Calculated properties

formula & case & method & remark & result \\
\hline
the gas-phase reaction BCl2(O2CH) → BCl2 + O2CH & - & a collision-limit estimate on ωB97M(2)//PBE0-D3(BJ) & not checked against measurements & log10 of an upper bound on the high-pressure rate constant in s⁻¹ (200 °C) -41.6; log10 of an upper bound on the high-pressure rate constant in s⁻¹ (300 °C) -31.0; log10 of an upper bound on the high-pressure rate constant in s⁻¹ (400 °C) -23.6 \\
the gas-phase reaction Mo(PF3)4 → Mo(PF3)3 + PF3 & - & a collision-limit estimate on ωB97M(2)//PBE0-D3(BJ) & not checked against measurements & log10 of an upper bound on the high-pressure rate constant in s⁻¹ (200 °C) 2.4; log10 of an upper bound on the high-pressure rate constant in s⁻¹ (300 °C) 5.2; log10 of an upper bound on the high-pressure rate constant in s⁻¹ (400 °C) 7.2 \\
the gas-phase reaction RhCp(CO)(PMe3) → RhCp(PMe3) + CO & - & a collision-limit estimate on CCSD(T)//PBE0-D3(BJ) & not checked against measurements; a ground state's spin is unsure & log10 of an upper bound on the high-pressure rate constant in s⁻¹ (200 °C) -9.4; log10 of an upper bound on the high-pressure rate constant in s⁻¹ (300 °C) -4.5; log10 of an upper bound on the high-pressure rate constant in s⁻¹ (400 °C) -1.1 \\
the gas-phase reaction SeMe(vinyl) → SeMe + vinyl & - & a collision-limit estimate on ωB97M(2)//PBE0-D3(BJ) & not checked against measurements & log10 of an upper bound on the high-pressure rate constant in s⁻¹ (200 °C) -15.9; log10 of an upper bound on the high-pressure rate constant in s⁻¹ (300 °C) -9.8; log10 of an upper bound on the high-pressure rate constant in s⁻¹ (400 °C) -5.6 \\
gas-phase reaction [Ta(NH2)5]2 → 2 Ta(NH2)5 & - & a collision-limit estimate on CCSD(T)//PBE0-D3(BJ) & not checked against measurements & log10 of an upper bound on the high-pressure rate constant in s⁻¹ (200 °C) 4.7; log10 of an upper bound on the high-pressure rate constant in s⁻¹ (300 °C) 7.6; log10 of an upper bound on the high-pressure rate constant in s⁻¹ (400 °C) 9.6 \\
gas-phase reaction SiF3(NEt2) → SiF2(NEt2) + F & - & a collision-limit estimate on r2SCAN-D4//PBE0-D3(BJ) & not checked against measurements & log10 of an upper bound on the high-pressure rate constant in s⁻¹ (200 °C) -55.2; log10 of an upper bound on the high-pressure rate constant in s⁻¹ (300 °C) -42.5; log10 of an upper bound on the high-pressure rate constant in s⁻¹ (400 °C) -33.6 \\
gas-phase reaction BaCl2 → BaCl + Cl & - & a collision-limit estimate on ωB97M(2)//PBE0-D3(BJ) & not checked against measurements & log10 of an upper bound on the high-pressure rate constant in s⁻¹ (200 °C) -36.8; log10 of an upper bound on the high-pressure rate constant in s⁻¹ (300 °C) -27.7; log10 of an upper bound on the high-pressure rate constant in s⁻¹ (400 °C) -21.2 \\
gas-phase reaction Rh(Me-amd)(cod) → Rh(Me-amd) + cod & Me-amd: N,N'-dimethylacetamidinato, cod: 1,5-cyclooctadiene & a collision-limit estimate on r2SCAN-D4//PBE0-D3(BJ) & not checked against measurements; a ground state's spin is unsure; the program warned about an electronic state & log10 of an upper bound on the high-pressure rate constant in s⁻¹ (200 °C) -23.4; log10 of an upper bound on the high-pressure rate constant in s⁻¹ (300 °C) -15.6; log10 of an upper bound on the high-pressure rate constant in s⁻¹ (400 °C) -10.2 \\
gas-phase reaction ZnEt2(NHMe2) → ZnEt2 + HNMe2 & - & a collision-limit estimate on ωB97M(2)//PBE0-D3(BJ) & not checked against measurements; at the collision or kT/h limit & log10 of an upper bound on the high-pressure rate constant in s⁻¹ (200 °C) 13.0 \\
gas-phase reaction [Lu(NEt2)3]2 → 2 Lu(NEt2)3 & - & a collision-limit estimate on ωB97M-V//PBE0-D3(BJ) & not checked against measurements & log10 of an upper bound on the high-pressure rate constant in s⁻¹ (200 °C) -5.8; log10 of an upper bound on the high-pressure rate constant in s⁻¹ (300 °C) -1.0; log10 of an upper bound on the high-pressure rate constant in s⁻¹ (400 °C) 2.4 \\
the gas-phase reaction SO2Cl2 → SOCl2 + O & - & a collision-limit estimate on ωB97M(2)//PBE0-D3(BJ) & not checked against measurements & log10 of an upper bound on the high-pressure rate constant in s⁻¹ (200 °C) -25.1; log10 of an upper bound on the high-pressure rate constant in s⁻¹ (300 °C) -17.5; log10 of an upper bound on the high-pressure rate constant in s⁻¹ (400 °C) -12.2 \\
gas-phase reaction TeMe(CF3) → TeMe + CF3 & - & a collision-limit estimate on r2SCAN-D4//PBE0-D3(BJ) & not checked against measurements; spin-orbit coupling is treated only roughly & log10 of an upper bound on the high-pressure rate constant in s⁻¹ (200 °C) -4.2; log10 of an upper bound on the high-pressure rate constant in s⁻¹ (300 °C) -0.3; log10 of an upper bound on the high-pressure rate constant in s⁻¹ (400 °C) 2.4 \\
gas-phase reaction AlMe2(iPr-amd) → AlMe2 + iPr-amd & iPr-amd: N,N'-diisopropylacetamidinato & a collision-limit estimate on ωB97M-V//PBE0-D3(BJ) & not checked against measurements & log10 of an upper bound on the high-pressure rate constant in s⁻¹ (200 °C) -36.7; log10 of an upper bound on the high-pressure rate constant in s⁻¹ (300 °C) -26.8; log10 of an upper bound on the high-pressure rate constant in s⁻¹ (400 °C) -19.8 \\
gas-phase reaction PCl2(NEtMe) → PCl2 + NEtMe & - & a collision-limit estimate on ωB97M-V//PBE0-D3(BJ) & not checked against measurements & log10 of an upper bound on the high-pressure rate constant in s⁻¹ (200 °C) -13.9; log10 of an upper bound on the high-pressure rate constant in s⁻¹ (300 °C) -8.0; log10 of an upper bound on the high-pressure rate constant in s⁻¹ (400 °C) -3.9 \\
gas-phase reaction [Hf(NCO)4]2 → 2 Hf(NCO)4 & - & a collision-limit estimate on r2SCAN-D4//PBE0-D3(BJ) & not checked against measurements & log10 of an upper bound on the high-pressure rate constant in s⁻¹ (200 °C) 8.7; log10 of an upper bound on the high-pressure rate constant in s⁻¹ (300 °C) 10.4; log10 of an upper bound on the high-pressure rate constant in s⁻¹ (400 °C) 11.6 \\
gas-phase reaction W(OiPr)5 → W(OiPr)4 + OiPr & - & a collision-limit estimate on PBE0-D3(BJ) & not checked against measurements & log10 of an upper bound on the high-pressure rate constant in s⁻¹ (200 °C) -15.7; log10 of an upper bound on the high-pressure rate constant in s⁻¹ (300 °C) -9.5; log10 of an upper bound on the high-pressure rate constant in s⁻¹ (400 °C) -5.2 \\
the gas-phase reaction GeCl3 → GeCl2 + Cl & - & a collision-limit estimate on ωB97M-V//PBE0-D3(BJ) & not checked against measurements & log10 of an upper bound on the high-pressure rate constant in s⁻¹ (200 °C) -4.1; log10 of an upper bound on the high-pressure rate constant in s⁻¹ (300 °C) -0.6; log10 of an upper bound on the high-pressure rate constant in s⁻¹ (400 °C) 1.9 \\
gas-phase reaction Hf(NMe2)(OH)3 → Hf(OH)3 + NMe2 & - & a collision-limit estimate on PBE0-D3(BJ) & not checked against measurements & log10 of an upper bound on the high-pressure rate constant in s⁻¹ (200 °C) -21.0; log10 of an upper bound on the high-pressure rate constant in s⁻¹ (300 °C) -14.1; log10 of an upper bound on the high-pressure rate constant in s⁻¹ (400 °C) -9.3 \\
gas-phase reaction InHMe2 → InMe2 + H & - & a collision-limit estimate on ωB97M-V//PBE0-D3(BJ) & not checked against measurements & log10 of an upper bound on the high-pressure rate constant in s⁻¹ (200 °C) -16.5; log10 of an upper bound on the high-pressure rate constant in s⁻¹ (300 °C) -10.7; log10 of an upper bound on the high-pressure rate constant in s⁻¹ (400 °C) -6.6 \\
gas-phase reaction WO2Cl2 → WOCl2 + O & - & a collision-limit estimate on PBE0-D3(BJ) & not checked against measurements; a ground state's spin is unsure & log10 of an upper bound on the high-pressure rate constant in s⁻¹ (200 °C) -54.5; log10 of an upper bound on the high-pressure rate constant in s⁻¹ (300 °C) -41.9; log10 of an upper bound on the high-pressure rate constant in s⁻¹ (400 °C) -33.0 \\
gas-phase reaction TaF4Br → TaF4 + Br & - & a collision-limit estimate on ωB97M(2)//PBE0-D3(BJ) & not checked against measurements & log10 of an upper bound on the high-pressure rate constant in s⁻¹ (200 °C) -21.5; log10 of an upper bound on the high-pressure rate constant in s⁻¹ (300 °C) -14.8; log10 of an upper bound on the high-pressure rate constant in s⁻¹ (400 °C) -10.1 \\
gas-phase reaction V(NCO)4 → V(NCO)3 + NCO & - & a collision-limit estimate on ωB97M(2)//PBE0-D3(BJ) & not checked against measurements & log10 of an upper bound on the high-pressure rate constant in s⁻¹ (200 °C) -18.9; log10 of an upper bound on the high-pressure rate constant in s⁻¹ (300 °C) -12.4; log10 of an upper bound on the high-pressure rate constant in s⁻¹ (400 °C) -7.8 \\
gas-phase reaction [In(OiPr)]2 → 2 In(OiPr) & - & a collision-limit estimate on ωB97M(2)//PBE0-D3(BJ) & not checked against measurements & log10 of an upper bound on the high-pressure rate constant in s⁻¹ (200 °C) 2.6; log10 of an upper bound on the high-pressure rate constant in s⁻¹ (300 °C) 5.6; log10 of an upper bound on the high-pressure rate constant in s⁻¹ (400 °C) 7.7 \\
gas-phase reaction AlMe2Ph → AlMe2 + Ph & - & a collision-limit estimate on ωB97M(2)//PBE0-D3(BJ) & not checked against measurements & log10 of an upper bound on the high-pressure rate constant in s⁻¹ (200 °C) -25.3; log10 of an upper bound on the high-pressure rate constant in s⁻¹ (300 °C) -17.6; log10 of an upper bound on the high-pressure rate constant in s⁻¹ (400 °C) -12.1 \\